First-principles data

Crystal & System & Method & Remark & Photon energy at which the O K-edge absorption cross section first reaches 0.25 Mb [eV] & Absorption-weighted mean photon energy ⟨E⟩ at the O K edge from 528 to 548 eV [eV] & X-ray absorption peak energy Ep (O K edge, 1st of 3 peaks) [eV] & O K-edge XAS peak position (peak 2 of 3) [eV] & O K-edge photoabsorption peak location (no. 3 of 3) [eV] \\
\hline
non-crystalline InGaZnO₄ formed by cooling at 3 kelvin per picosecond & O atom (of a hydroxyl; neighbours Zn at 1.97 Å (which has 4 O), In at 2.12 Å (6 O); H at 0.971 Å; 0.97 Å from the defect) at interstitial H (charge +1; as a hydroxyl; nearest metals Zn at 2.4 Å, In at 2.7 Å, Zn at 2.9 Å, Ga at 3.0 Å and Zn at 3.0 Å), 1 eV broadening, energy scale calibrated to ZnO's measured peak & LAK with a full core hole on r²SCAN geometries & such values missed their lab check; a learned potential made the glass; includes a lasting rearrangement of the glass & 533.43 & 539.32 & 535.7 & 539.1 & 546.8 \\